## fourth transition state in the aqueous oxidation of the Al-P bond of Al(OH)2(H2O)-PH2 (a cluster model of AlP) by H2O2, 3 further explicit waters, etchant at 1 mol/L, multistep oxidation; at this point: P-O forms, Al-P breaks, O-O breaks and H transfer
ωB97M-V/SMD//B3LYP-D4 results
remark: probably too high, as this functional overestimates saddles with a long O-O bond
Wiberg bond order (WBO) of the aluminum–phosphorus bond to the leaving group: 0.21
IAO partial charge of the central Al: 1.46 e
IAO partial charge of the leaving phosphorus atom: 0.37 e